{"formula": "K2H2Po", "sg": "C2/c, no. 15", "xc": "r2SCAN+rVV10", "main component Vzz of the EFG tensor at K [×10²¹ V/m²]": 0.32, "quadrupole asymmetry parameter for potassium": 0.10, "absolute value of eQV_zz/h at the potassium nucleus [MHz]": 0.462, "highest pure quadrupole resonance frequency of potassium [MHz]": 0.231, "main component Vzz of the EFG tensor at H [×10²¹ V/m²]": 3.07, "quadrupole asymmetry parameter for hydrogen": 0.00}